Computed values

1. C-type Y2O3, nearest-neighbor F_O–F_O pair, charge +1, spin 1/2, about C1 symmetry, nucleus: F with 4 Y at 2.28 to 2.49 Å, part of the defect, 2.32 Å from the atom with the most spin: HSE06 (remark: this charge is never the stable one; in a test radical the isotropic part was over 25% off the all-electron value) Fermi contact hyperfine constant for ¹⁹F 224 MHz, ¹⁹F dipolar hyperfine coupling T (A∥ = A_iso + 2T) 27.6 MHz